crystal & space group & system & functional & remark & result \\
\hline
KIrO2 & P-3m1 & - & DFT-HSE06 & - & computed Eg^dir 3.612 eV; modulus of rigidity (Hill average) 55.64 GPa; E_VRH 145.5 GPa; elastic stiffness c11 269.4 GPa; elastic stiffness c12 96.09 GPa; elastic stiffness c13 40.99 GPa \\
AlPtLi2 & #216 & - & DFT-PBEsol & - & compression modulus 92 GPa \\
CuGaSTe & Cc & - & EV93 & - & computed Eg^dir 0.900 eV \\
Al3Ga5Se5S3 & #156 & [1-100] axis strained uniaxially by +1.5% & TASK & - & computed Eg^dir 2.482 eV \\
HgMgTe2 & #15 & - & DFT-r2SCAN & - & aggregate shear-wave velocity VS 1.329 km/s; Debye temperature from elastic constants 137.0 K \\
Au5NiAs & P4/mmm & - & PET-OMat-S (machine-learned potential) & - & elastic stiffness c44 24.09 GPa; Voigt-Reuss-Hill Poisson ratio ν_VRH 0.413; aggregate compressional wave velocity VP 3.101 km/s; aggregate shear-wave velocity VS 1.192 km/s; Debye temperature from elastic constants 153.0 K \\
GaMnPdBa & #160 & - & DFT-PBEsol & - & elastic stiffness c12 45.41 GPa; elastic stiffness c13 16.33 GPa; elastic stiffness c33 73.99 GPa; elastic stiffness c44 9.65 GPa; highest spin moment of any atom 3.488 μ_B; Voigt-Reuss-Hill Poisson ratio ν_VRH 0.303 \\
tetradymite-type Sb2SeTe2 & - & shear strain of +3.6% between the [1-100] and [0001] directions & vdW-DF3-opt2 & - & strain energy 2.882 meV/atom; τ 0.763 GPa \\
HgN3 & P21/c & - & rev-vdW-DF2 & - & hole effective mass (harmonic mean over directions) 0.761 m_0 \\
Co2Li2TeO6 & #12 & - & DFT-r2SCAN & - & magnetic moment 0.55 μB/atom \\
CrPb & P213 & - & DFT-r2SCAN & not the ground state & magnetic moment 2.04 μB/atom \\
L10 MnPd & P4/mmm & - & AM05 & doubtful: it includes the strain energy of another functional's geometry & formation enthalpy -0.11 eV per atom \\